{"compound": "cesium rubidium silver fluoride CsRb2AgF4", "space_group": "Imm2, No. 44", "method": "DFT-HSE06", "calculated min. direct gap [eV]": 3.997}
{"compound": "ordered In0.5Ga0.5As0.25Sb0.25P0.5", "space_group": "Pm, No. 6", "system": "1 GPa", "method": "DFT-HSE06", "mean atomic volume [A^3/atom]": 25.3}
{"compound": "ClF2K", "space_group": "P6_3/mmc, No. 194", "method": "DFT-PBEsol", "remark": "doubtful", "orientationally averaged effective hole mass (harmonic average) [m₀]": 3.264}
{"compound": "intermetallic PtCu", "space_group": "Pm-3m, No. 221", "method": "HISS", "calculated energy gap [eV]": 0.00}